At the scalar-relativistic LDA level, a pair of neutral Xe and W atoms in vacuum (lowest electronic state found, head-on collision, vs. center-of-mass energy) (remark: not checked against measurements) shows a minimum approach distance at an energy of 300 eV of 1.012 angstrom, a minimum approach distance at an energy of 1000 eV of 0.754 angstrom and a minimum approach distance at an energy of 3000 eV of 0.556 angstrom.